Calculated properties

crystal  space group  case  functional  work function [eV]  experimental value
tetragonal RuLa5Te4  I4/m  (110)-oriented surface  r2SCAN+rVV10  3.21  -
orthorhombic IrZrSi  Pnma  (101)-oriented surface  r2SCAN meta-GGA  3.67  -
hexagonal Zr2Hf  P6/mmm  (21-30)-oriented surface  r2SCAN meta-GGA  3.80  -
full-Heusler SnFeCo2  -  (311)-oriented surface  r2SCAN meta-GGA  4.20  -
orthorhombic PtZr2Si2  Immm  (121)-oriented surface  r2SCAN meta-GGA  4.18  -
hexagonal SnGd2  P63/mmc  (11-24)-oriented surface  r2SCAN meta-GGA  3.34  -
orthorhombic RhNi3Ge2  Pmc21  (010)-oriented surface, spin polarisation off  r2SCAN meta-GGA  4.78  -
monoclinic Cu2Sc6O  P21/c  (10-4)-oriented surface  r2SCAN meta-GGA  3.71  -
tetragonal Au2NdGe2  I4/mmm  (102)-oriented surface  r2SCAN meta-GGA  4.03  -
tetragonal Au4Mn  I4/m  (121)-oriented surface  r2SCAN meta-GGA  4.89  -
NiSi2  Fm-3m  (311) surface, no spin  r2SCAN meta-GGA  4.98  NiSi2 (Fm-3m): work function 5.03 eV
tetragonal Nd2LiSi2  P4/mbm  (310)-oriented surface  r2SCAN meta-GGA  3.27  -
tetragonal Cr5Si3  I4/mcm  (101)-oriented surface  r2SCAN meta-GGA  4.42  -
orthorhombic HgHf3N  Cmcm  (130)-oriented surface  r2SCAN meta-GGA  3.93  -
C15 HfFe2  Fd-3m  (311) surface  r2SCAN meta-GGA  3.99  -
trigonal CrSe2  P-3m1  (0001)-oriented surface  r2SCAN meta-GGA  6.09  -
W3Re  Pm-3n  (100) surface  r2SCAN meta-GGA  4.68  -
tetragonal Sn2Ag2Ba  I4/mmm  (103)-oriented surface  r2SCAN meta-GGA  3.62  -
monoclinic NbTe3  P21/m  (100)-oriented surface  r2SCAN+rVV10  4.72  -
tetragonal Sn2Hf3  P4/mbm  (111)-oriented surface  r2SCAN meta-GGA  4.23  -
orthorhombic AlNiNb  Amm2  (010)-oriented surface  r2SCAN meta-GGA  4.50  -
orthorhombic NiVSi  Pnma  (101)-oriented surface  r2SCAN meta-GGA  4.16  -
hexagonal Mn5Ge3  P63/mcm  (10-12)-oriented surface  r2SCAN meta-GGA  4.33  -
hexagonal Nb4YS8  P63/mmc  (0001)-oriented surface  r2SCAN meta-GGA  2.73  -